Calculated properties

the gas-phase dissociative electron attachment e⁻ + BOBr → BBr + O⁻ by CCSD(T)//ωB97X-D3(BJ) (remark: not checked against measurements) => thermochemical threshold energy at 0 K 6.79 eV
dissociative attachment process e + SiHF2Cl → H + SiF2Cl⁻ in the gas phase by PBE0-D3(BJ)//ωB97X-D3(BJ) (remark: not checked against measurements) => thermochemical threshold energy at 0 K 1.40 eV
gas-phase ion-pair formation e⁻ + SnCl2(py) → SnCl2⁻ + pyridine⁺ + e⁻, py: pyridine by B2GP-PLYP-D3(BJ)//ωB97X-D3(BJ) (remark: not checked against measurements) => thermochemical threshold energy at 0 K 8.64 eV
the gas-phase dissociative ionization e⁻ + Y(vinyl)Cl2 → YCl2⁺ + C2H3 + 2 e⁻ by PBE0-D3(BJ)//ωB97X-D3(BJ) (remark: not checked against measurements) => thermochemical threshold energy at 0 K 9.97 eV
gas-phase dissociative ionization e⁻ + CH2SiMe3 → CH3Si(CH2)CH3⁺ + CH3 + 2 e⁻, parent molecule: trimethylsilylmethyl radical by r2SCAN-D4//ωB97X-D3(BJ) (remark: not checked against measurements) => thermochemical threshold energy at 0 K 9.83 eV
dissociative attachment process e + CuHCl → Cl + CuH⁻ in the gas phase by ωB97M-V//ωB97X-D3(BJ) (remark: not checked against measurements) => thermochemical threshold energy at 0 K 2.18 eV
electron-impact cracking of ZrCl(OH)2 gas to ZrCl(OH)⁺ + OH + 2e⁻ by PBE0-D3(BJ)//ωB97X-D3(BJ) (remark: not checked against measurements) => thermochemical threshold energy at 0 K 12.23 eV
gas-phase dissociative electron attachment e⁻ + ZnMe(NEt2) → ZnMe + NEt2⁻ by PBE0-D3(BJ)//ωB97X-D3(BJ) (remark: not checked against measurements) => thermochemical threshold energy at 0 K 2.33 eV
dissociative attachment process e + NbO2Br → Br⁻ + NbO2 in the gas phase by ωB97M-V//ωB97X-D3(BJ) (remark: not checked against measurements) => thermochemical threshold energy at 0 K 0.85 eV
gas-phase dissociative ionization e⁻ + IrCp(py) → IrCp⁺ + pyridine + 2 e⁻, py: pyridine by B2GP-PLYP-D3(BJ)//ωB97X-D3(BJ) (remark: not checked against measurements) => thermochemical threshold energy at 0 K 10.25 eV
the gas-phase ion-pair formation e⁻ + CrOBr2 → CrOBr⁺ + Br⁻ + e⁻ by PBE0-D3(BJ)//ωB97X-D3(BJ) (remark: not checked against measurements; a ground state's spin is unsure) => thermochemical threshold energy at 0 K 8.87 eV
gas-phase dissociative electron attachment e⁻ + CoCp(PH3) → CoCp⁻ + PH3 by PBE0-D3(BJ)//ωB97X-D3(BJ) (remark: not checked against measurements; a structure keeps a stray imaginary mode) => thermochemical threshold energy at 0 K 0.80 eV
the gas-phase dissociative electron attachment e⁻ + ZnHI → ZnH + I⁻ by PBE0-D3(BJ)//ωB97X-D3(BJ) (remark: not checked against measurements) => thermochemical threshold energy at 0 K 0.43 eV
fragmentation of an isolated Mo(C6H6)(CO)2 molecule into Mo(CO)2⁻ and C6H6 upon electron attachment by PBE0-D3(BJ)//ωB97X-D3(BJ) (remark: not checked against measurements) => thermochemical threshold energy at 0 K 1.62 eV
gas-phase dissociative electron attachment e⁻ + InH3(NMe3) → InH3⁻ + NMe3 by PBE0-D3(BJ)//ωB97X-D3(BJ) (remark: not checked against measurements) => thermochemical threshold energy at 0 K 0.30 eV
gas-phase dissociative electron attachment e⁻ + NEt3 → CH3CH2N(CH2CH2)CH2CH3⁻ + H, parent molecule: triethylamine by B2GP-PLYP-D3(BJ)//ωB97X-D3(BJ) (remark: not checked against measurements) => thermochemical threshold energy at 0 K 3.97 eV
the gas-phase dissociative ionization e⁻ + Ir(thd)(CO) → Ir(thd) + CO⁺ + 2 e⁻, thd: 2,2,6,6-tetramethyl-3,5-heptanedionato by PBE0-D3(BJ)//ωB97X-D3(BJ) (remark: not checked against measurements) => thermochemical threshold energy at 0 K 17.25 eV
gas-phase dissociative ionization e⁻ + CuCp(NCMe) → Cu(NCMe)⁺ + Cp + 2 e⁻, NCMe: acetonitrile by PBE0-D3(BJ)//ωB97X-D3(BJ) (remark: not checked against measurements) => thermochemical threshold energy at 0 K 8.90 eV
dissociative attachment process e + AlH2F → F⁻ + AlH2 in the gas phase by CCSD(T)//ωB97X-D3(BJ) (remark: not checked against measurements) => thermochemical threshold energy at 0 K 3.50 eV
the gas-phase dissociative ionization e⁻ + IrMe(CO)4 → Ir(CO)4 + CH3⁺ + 2 e⁻ by B2GP-PLYP-D3(BJ)//ωB97X-D3(BJ) (remark: not checked against measurements) => thermochemical threshold energy at 0 K 12.15 eV
the gas-phase ion-pair formation e⁻ + Ru(cod)(CO)3 → Ru(CO)3⁻ + cod⁺ + e⁻, cod: 1,5-cyclooctadiene by B2GP-PLYP-D3(BJ)//ωB97X-D3(BJ) (remark: not checked against measurements) => thermochemical threshold energy at 0 K 9.27 eV
dissociative attachment process e + CHClI2 → Cl + CHI2⁻ in the gas phase by r2SCAN-D4//ωB97X-D3(BJ) (remark: not checked against measurements) => thermochemical threshold energy at 0 K 1.15 eV
gas-phase dissociative electron attachment e⁻ + Si(iPr)Cl3 → SiCl3⁻ + iPr by B2GP-PLYP-D3(BJ)//ωB97X-D3(BJ) (remark: not checked against measurements) => thermochemical threshold energy at 0 K 0.84 eV
gas-phase dissociative ionization e⁻ + TeMe(vinyl) → TeMe + C2H3⁺ + 2 e⁻ by B2GP-PLYP-D3(BJ)//ωB97X-D3(BJ) (remark: not checked against measurements) => thermochemical threshold energy at 0 K 11.20 eV